{"formula": "PdPtNi2GeSi", "sg": "P4mm", "xc": "PBEsol", "D(E) averaged from about 0.2 eV below to about 0.2 eV above E_F [states/eV per atom]": 0.174, "Voigt–Reuss–Hill shear modulus [GPa]": 66.38, "polycrystalline Young's modulus (Hill) [GPa]": 180.1, "elastic modulus C11 [GPa]": 263.2, "elastic modulus C12 [GPa]": 185.3, "elastic modulus C13 [GPa]": 160.2}